ScLiS2 (space group R-3m), O_S defect, 1 in 26
functional: PBEsol
substitution energy: -2.00 eV

NbWS2Se2 (space group P-6m2), I substituting for S, 1 in 8
functional: PBEsol
remark: doubtful: it includes the strain energy of another functional's geometry
substitution energy: 1.49 eV

CuLi2P (space group P6_3/mmc), Mg_Li defect, 1 in 16
functional: PBEsol
remark: doubtful: it includes the strain energy of another functional's geometry
substitution energy: 0.82 eV

PtSn3Se8 (space group P2/m), Ga_Sn defect (site 3 of 3), 1 in 6
functional: r²SCAN+rVV10
remark: doubtful: it includes the strain energy of another functional's geometry
substitution energy: 0.53 eV

Ru2LaP2 (space group I4/mmm), Se_P defect, 1 in 10
functional: MACE-MPA-0 (machine-learned potential)
substitution energy: 0.92 eV

MoTaS3Se (space group P3m1), As substituting for Se, 1 in 4
functional: MACE-MPA-0 (machine-learned potential)
remark: doubtful: it includes the strain energy of another functional's geometry
substitution energy: 1.14 eV

ScCd3 (space group P63/mmc), Lu substituting for Sc, 1 in 6
functional: PBE
substitution energy: 0.02 eV

Zr2CN (space group P4/mmm), Sc substituting for Zr (next to 2 C and 4 N), 1 in 16
functional: revPBE
remark: doubtful: it includes the strain energy of another functional's geometry
substitution energy: -0.13 eV

NbC (space group I4/mmm), Ta_Nb defect, under +0.75% of biaxial strain in the (001) plane, 1 in 16
functional: PET-OMat-S (machine-learned potential)
substitution energy: -0.29 eV

PtRuO4 (space group Cmmm), N_O defect (next to 1 Pt and 2 Ru), 1 in 16
functional: SevenNet-l3i5 (machine-learned potential)
substitution energy: 2.93 eV

MoW2Ge2Si4 (space group Fmm2), Ti_W defect (next to 2 Ge and 8 Si), 1 in 6
functional: PET-MAD-S 1.6 (machine-learned potential)
substitution energy: -0.49 eV

CuCoSi2 (space group Pmc2_1), Pd_Co defect, 1 in 8
functional: optB86b-vdW
remark: doubtful: it includes the strain energy of another functional's geometry
substitution energy: 0.45 eV

AlTi2C MAX phase, Si_Al defect, 1 in 8
functional: PET-MAD-S 1.6 (machine-learned potential)
substitution energy: -0.27 eV

B1 NaCl, Br_Cl defect, 1 in 16
functional: LAK
remark: doubtful: it includes the strain energy of another functional's geometry
substitution energy: 0.50 eV

ZrAl (space group P-6m2), vanadium substitutional on zirconium, 1 in 18
functional: MACE-MPA-0 (machine-learned potential)
substitution energy: 0.90 eV

Ti2CN (space group R-3m), Mn_Ti defect, 1 in 14
functional: PBE
substitution energy: 3.01 eV

Al3Rh (space group P4/mmm), Au_Rh defect, 1 in 8
functional: r²SCAN
remark: doubtful: it includes the strain energy of another functional's geometry
substitution energy: 1.59 eV

ordered In0.25Ga0.75Te0.25Se0.75 (space group P3m1), Sb_Se defect (site 2 of 3), 1 in 12
functional: vdW-DF-cx
remark: doubtful: it includes the strain energy of another functional's geometry
substitution energy: 2.07 eV

NaIO2F2 (space group Cmcm), Hg_Na defect, 1 in 4
functional: PBEsol
substitution energy: 4.64 eV

ordered Cd0.5Zn0.5O (space group P-4m2), Mg_Zn defect, 1 in 8
functional: PBE+D3(BJ)
remark: doubtful: it includes the strain energy of another functional's geometry
substitution energy: -2.28 eV

CoNiSi4 (space group R-3m), Mn substituting for Co, 1 in 4
functional: PBE
remark: doubtful: it includes the strain energy of another functional's geometry
substitution energy: 1.13 eV

AlCu6Ir (space group P4/mmm), Au_Ir defect, 1 in 4
functional: LDA
remark: doubtful: it includes the strain energy of another functional's geometry
substitution energy: -0.24 eV

monoclinic In2Ge2O7, Pb_In defect, 1 in 6
functional: PET-OMat-S (machine-learned potential)
substitution energy: 1.84 eV

WMoO6 (space group P4cc), N substituting for O (next to 1 W), 1 in 24
functional: r²SCAN
substitution energy: 4.97 eV